Computed values

DFT (PBEsol) gives WRuNi2 in Cmmm a density of states within about 0.4 eV of the Fermi level of 0.753 states/eV per atom.

DFT (LDA) predicts that Nb3IrNi2 in P4/mmm has a density of states within about 0.4 eV of the Fermi level of 0.926 states/eV per atom.

LAK gives W2InGaO8 in Imm2 (at 6 GPa) a density of states within about 0.4 eV of the Fermi level of 0.435 states/eV per atom.

DFT (PBEsol) gives Pt2FePd5 in I4/mmm a density of states within about 0.4 eV of the Fermi level of 1.243 states/eV per atom, a spin polarisation near the Fermi level of -22.37 %, a shear modulus (Hill average) of 79.67 GPa, a Young's modulus (Hill average) of 213.6 GPa, a highest zone-centre vibration of the computed cell of 242.8 cm⁻¹ and a largest spin moment on one atom of 3.356 μB.